an O vacancy near the interface of HfSiO4 on Si(001), 0.7 Å into the amorphous HfSiO4 from interface 2, the lower (001) face of Si against HfSiO4, at a site bonded to 2 Hf + 1 Si, Fermi level at the VBM of Si, against O2 molecules
functional: DFT-HSE06
remark: one site in one model; not checked against measurements
defect formation energy E_f for q = +1: 5.29 eV
defect formation energy E_f for q = 0: 5.17 eV

O interstitial near the SiO2/Si(001) interface (model 3), 0.1 Å into the Si from interface 1, bonded to 2 Si when charged 0 and to 2 Si when charged -2, Fermi level set to the Si valence-band maximum, relative to O2 molecules
functional: HISS
remark: one site in one model; its rebonding leaves an atom further out short of a bond; not checked against measurements
defect formation energy E_f for q = -1: 0.04 eV
defect formation energy E_f for q = -2: 1.50 eV

Si substituting for Al near the a-Al2O3/a-SiO2 interface, 4.9 Å into the amorphous Al2O3 from interface 2, at a site bonded to 5 O, Fermi level at the VBM of amorphous Al2O3, against Si and fcc Al
functional: DFT-r2SCAN
remark: one site in one model; includes a wider rearrangement of the stack; not converged with the cell's size; not checked against measurements
defect formation energy E_f for q = -1: 7.34 eV

SiH3SiH2SiH2 on Co/Si-terminated CoSi(100) in the presence of preadsorbed silicon (13.7 × 10¹⁴ atoms/cm²), 1.17 nm² surface supercell
functional: rev-vdW-DF2
remark: this method missed its lab check on clean surfaces
reaction energy of formation from gaseous SiH4 and gaseous H2: -0.97 eV

adsorbed O atom on C-precovered Rh(211), C precoverage 7.5 × 10¹⁴ cm⁻², 1.07 nm² surface supercell
functional: r²SCAN+rVV10//rev-vdW-DF2
remark: the same calculation in rev-vdW-DF2 missed its lab check on clean surfaces; the surface itself rearranges; the search may have missed a lower arrangement of the layer; may include a further rebuilding of the surface; the slab's lower magnetic state isn't used
reaction energy of formation from gaseous H2O and gaseous H2: 0.45 eV
coverage-induced change in adsorption energy from the clean surface (positive if weaker): 0.34 eV

CH3N(CH2)CHC(CH2)O adsorbed on Ni/Si-terminated NiSi(010) (axes b < a < c)
functional: r²SCAN+rVV10//rev-vdW-DF2
remark: the same calculation in rev-vdW-DF2 missed its lab check
formation energy relative to CH4(g), H2O(g), NH3(g) and H2(g): 3.75 eV

SiCl adsorbed on CsCl-type RuSi(110), Ru/Si termination, P precoverage 6.2 nm⁻², 0.97 nm² surface supercell
functional: RPBE//rev-vdW-DF2
remark: the same calculation in rev-vdW-DF2 missed its lab check on clean surfaces
formation energy referenced to gas-phase SiH4, HCl and H2: -0.38 eV
coverage-induced change in adsorption energy from the clean surface (positive if weaker): 0.68 eV

SiH3 adsorbed at Ir(111) with 2.5 nm⁻² of pre-adsorbed Me-amd, 1.61 nm² cell, Me-amd: N,N'-dimethylacetamidinate
functional: RPBE//rev-vdW-DF2
remark: the same calculation in rev-vdW-DF2 missed its lab check on clean surfaces; a bond is so stretched that an adsorbate may be little more than its pieces
reaction energy of formation from gaseous SiH4 and gaseous H2: -1.28 eV

N vacancy near the interface of SiO2 on the polar faces of GaN, 5.9 Å into the GaN from interface 2, the N face, (000-1), of GaN against SiO2, at a site bonded to 4 Ga, Fermi level at the VBM of GaN, against N2 molecules
functional: HISS
remark: one site in one model; not checked against measurements
defect formation energy E_f for q = +2: 0.31 eV
defect formation energy E_f for q = +1: 1.14 eV
defect formation energy E_f for q = 0: 4.60 eV
defect formation energy E_f for q = -1: 8.11 eV

Al(iPr-amd) adsorbed on Al-terminated NiAl(100), iPr-amd: N,N'-diisopropylacetamidinate
functional: rev-vdW-DF2
remark: this method missed its lab check
energy of formation from Al(s), CH4(g), NH3(g) and H2(g): 4.10 eV

Hf(NH3)Cp2Cl2 adsorbed on Hf/N-terminated HfN(100)
functional: RPBE//rev-vdW-DF2
remark: the same calculation in rev-vdW-DF2 missed its lab check; some starts fell apart, so it may be short-lived
formation energy relative to Hf(s), CH4(g), HCl(g), NH3(g) and H2(g): 8.63 eV

O at an interstitial site in a-InGaZnO4, at a site where it rests at charge 0 as a peroxide ion, with O bonded to In at 2.22 Å, and O bonded to Ga at 1.92 Å, Ga at 2.08 Å, In at 2.39 Å, Fermi level at the conduction band minimum, against ½O2
functional: HSE06 (relaxed in HSE06)
remark: a learned potential made the glass; not checked against measurements, and a related check on crystals missed; one site in one model; a lower form exists; includes a lasting rearrangement of the glass
E^f (q = -2): -1.11 eV

interstitial O near the interface of amorphous HfO2 on amorphous SiO2, 5.3 Å into the amorphous HfO2 from interface 1, bonded to 2 O at charge +2, bonded to 3 Hf at charge -2, Fermi level at the VBM of amorphous HfO2, against O2 molecules
functional: DFT-HSE06
remark: one site in one model; the defect moves or rebonds away from this site; not converged with the cell's size; not checked against measurements
defect formation energy E_f for q = 0: 1.08 eV

fluorine interstitial near the heterointerface of an amorphous Al2O3 film on amorphous InGaZn4O7, 0.1 Å deep in a-Al2O3 from interface 1, 1 Al + 1 Zn bonded in charge state +1, 2 Al bonded in charge state -1, EF = VBM of amorphous InGaZn4O7, F2-molecule chemical potential
functional: HISS
remark: one site in one model; includes a wider rearrangement of the stack; the defect moves or rebonds away from this site; not converged with the cell's size; not checked against measurements
defect formation energy E_f for q = +1: -2.48 eV
defect formation energy E_f for q = 0: -1.02 eV
defect formation energy E_f for q = -1: 0.03 eV

CH3CH(CH3)NC(CH3)N on the θ-CuAl2(101) surface terminated by Al and Cu
functional: RPBE//rev-vdW-DF2
remark: the same calculation in rev-vdW-DF2 missed its lab check
formation energy referenced to gas-phase CH4, NH3 and H2: 5.24 eV

SiH3SiHSiH3 adsorbed on Si-terminated IrSi(011) (axes b < a < c) with 5.1 F per nm² adsorbed beforehand, 1.57 nm² surface supercell
functional: r²SCAN+rVV10//rev-vdW-DF2
remark: the same calculation in rev-vdW-DF2 missed its lab check on clean surfaces; a bond is so stretched that an adsorbate may be little more than its pieces; an adsorbed state may be short-lived
reaction energy of formation from gaseous SiH4 and gaseous H2: -2.56 eV

MoCpN(CO) adsorbed on Mo(110) precovered with 10.7 O per nm², 1.12 nm² cell
functional: optB88-vdW//rev-vdW-DF2
remark: the same calculation in rev-vdW-DF2 missed its lab check on clean surfaces; the layer rearranges into a higher form than its reference, and a lower one may exist; the layer has a lower arrangement that the search missed
formation energy relative to Mo(s), CH4(g), H2O(g), NH3(g) and H2(g): 4.70 eV
coverage-induced change in adsorption energy from the clean surface (positive if weaker): 1.39 eV

SiH3SiH2 on CH3-precovered (4.8 nm⁻²) Si-terminated tetragonal WSi2(112), 1.24 nm² surface supercell
functional: rev-vdW-DF2
remark: this method missed its lab check on clean surfaces; the layer rearranges into a higher form than its reference, and a lower one may exist
reaction energy of formation from gaseous SiH4 and gaseous H2: 0.35 eV
coverage-induced change in adsorption energy from the clean surface (positive if weaker): 1.31 eV

PF–MoSi2(110) adsorption system (tetragonal substrate, molybdenum/silicon surface termination)
functional: RPBE//rev-vdW-DF2
remark: the same calculation in rev-vdW-DF2 missed its lab check
formation energy referenced to gas-phase HF, PH3 and H2: -0.89 eV

NH2_ad on the CoAl(110) facet terminated by both Al and Co and already bearing AlCl at a surface density of 6.6 nm⁻², 0.91 nm² surface supercell
functional: rev-vdW-DF2
remark: this method missed its lab check on clean surfaces
reaction energy of formation from gaseous NH3 and gaseous H2: -0.42 eV
coverage-induced change in adsorption energy from the clean surface (positive if weaker): 0.21 eV

Ga_As near the Al2O3/As-terminated GaAs(001) interface, 3.4 Å into the GaAs from interface 2, the lower As-terminated (001) face of GaAs against Al2O3, at a site bonded to 4 Ga, Fermi level at the VBM of GaAs, against α-Ga and grey As
functional: DFT-r2SCAN
remark: one site in one model; not checked against measurements
defect formation energy E_f for q = -1: 2.18 eV
defect formation energy E_f for q = -2: 2.77 eV

an In vacancy near the interface of HfO2 on In-terminated InAs(001), 0.2 Å into the InAs from interface 2, the lower cation-terminated (001) face of InAs against HfO2, at a site bonded to 2 As + 3 O, Fermi level at the VBM of InAs, against tetragonal In
functional: HISS
remark: one site in one model; includes a wider rearrangement of the stack; the carrier is trapped on other atoms nearby; the defect moves or rebonds away from this site; not converged with the cell's size; a hybrid's energy for a metal is a doubtful reference; not checked against measurements
defect formation energy E_f for q = 0: 3.27 eV

interstitial H near the interface of GeO2 on Ge(001), 5.0 Å into the amorphous GeO2 from interface 1, bonded to 1 O at charge +1, bonded to 1 O at charge -1, Fermi level at the VBM of Ge, against H2 molecules
functional: DFT-HSE06
remark: one site in one model; includes a wider rearrangement of the stack; the H stays a proton, with its electrons on the stack's own atoms; not converged with the cell's size; not checked against measurements
defect formation energy E_f for q = -1: 0.79 eV

Ti on Si's site near the interface of pseudomorphic Si0.75Ge0.25 on Si(001), 2.1 Å into the Si0.75Ge0.25 from interface 1, at a site bonded to 4 Si, Fermi level at the VBM of Si0.75Ge0.25, against hcp Ti and Si
functional: DFT-r2SCAN
remark: one site in one model; not checked against measurements
defect formation energy E_f for q = 0: 2.07 eV
defect formation energy E_f for q = -1: 2.55 eV

AlH(acac) adsorbed on Al/Ru-terminated RuAl(110), acac: acetylacetonate
functional: optB88-vdW//rev-vdW-DF2
remark: the same calculation in rev-vdW-DF2 missed its lab check
energy of formation from Al(s), CH4(g), H2O(g) and H2(g): 0.93 eV

near-interface O_i at the GaN(0001)/Al2O3 interface, 5.1 Å into the amorphous Al2O3 from interface 2, the N face, (000-1), of GaN against Al2O3, bonded to 2 Al + 1 O at charge 0, bonded to 3 Al at charge -2, Fermi level at the VBM of GaN, against O2 molecules
functional: DFT-HSE06
remark: one site in one model; the defect moves or rebonds away from this site; its depth differs with its charge; not checked against measurements
defect formation energy E_f for q = -1: 2.11 eV

AlCp adsorbed on Al-terminated D023-ZrAl3(110)
functional: optB88-vdW//rev-vdW-DF2
remark: the same calculation in rev-vdW-DF2 missed its lab check
formation energy (against AlCp(g)): -1.70 eV
ΔEf (vs. Al(s), CH4(g), H2(g)): 4.89 eV

PtO(MeCp) adsorbed on Pt(111)
functional: rev-vdW-DF2
remark: this method missed its lab check; an adsorbate's ring lies on the surface, and has nearly left its metal
energy of formation from Pt(s), CH4(g), H2O(g) and H2(g): 6.78 eV

O at an interstitial site in amorphous In-Zn oxide (In:Zn = 5:1 at. ratio), averaged over sites, Fermi level at EC, chemical potential from ½O2
functional: DFT-r2SCAN
remark: a learned potential made the glass; not checked against measurements, and a related check on crystals missed
E^f (q = -2): -0.21 eV

O vacancy near an interface of the Hf0.5Zr0.5O2/SiO2/Si(001) stack, 0.1 Å into the amorphous Hf0.5Zr0.5O2 from interface 2, the first interface of SiO2 with Hf0.5Zr0.5O2, at a site bonded to 1 Si + 2 Zr, Fermi level at the VBM of Si, against O2 molecules
functional: DFT-HSE06
remark: one site in one model; not converged with the cell's size; not checked against measurements
defect formation energy E_f for q = 0: 5.49 eV
defect formation energy E_f for q = -1: 6.78 eV

CH3CHOH adsorbed on Ru(0001) precovered with 11.8 F per nm², 1.02 nm² cell
functional: rev-vdW-DF2
remark: this method missed its lab check on clean surfaces; includes a transfer of charge that depends on the cell, and is probably overstated
formation energy referenced to gas-phase CH4, H2O and H2: 0.57 eV

O vacancy near the amorphous La2O3/amorphous SiO2 interface, 1.5 Å into the amorphous La2O3 from interface 2, site bonded to 4 La, EF at the VBM of amorphous La2O3, vs. O2 molecules
functional: DFT-r2SCAN
remark: one site in one model; a lower electronic state wasn't relaxed; not converged with the cell's size; not checked against measurements
defect formation energy E_f for q = 0: 6.26 eV